DFT results

Within mBJ, rhombohedral CuGaTi2O6 (R3, no. 146) (-1.2% (10-10) biaxial strain) is found to have a calculated minimum direct band gap of 0.900 eV.

Within evGW@r2SCAN, monoclinic C4H4O2 (P21, no. 4) (+3% (001) biaxial strain) is found to have a calculated minimum direct band gap of 8.069 eV.

Within HSE12, orthorhombic Ca2BiInS5 (Cmc21, no. 36) (P = 6 GPa) is found to have a calculated minimum direct band gap of 3.067 eV.

Within LC-ωPBE, monoclinic GeCl3F3Si (C2/m, no. 12) (P = 4 GPa) is found to have a calculated minimum direct band gap of 11.92 eV.

Within TPSSh, AgCN (R3m) (-0.5% biaxial strain in the (11-20) plane) is found to have a calculated minimum direct band gap of 4.637 eV.

Within DD-r2SCANH, CdSn2O2Cl2 (C2/m) is found to have a calculated minimum direct band gap of 3.725 eV.

triclinic HgAlBr4 (P-1, no. 2) was studied in LDA, where its calculated minimum direct band gap equals 2.424 eV.

Within DD-PBE0, monoclinic C2H4O2SSe (Pc, no. 7) (-3% strain along the [010] axis, no transverse cell relaxation) is found to have a calculated minimum direct band gap of 6.175 eV.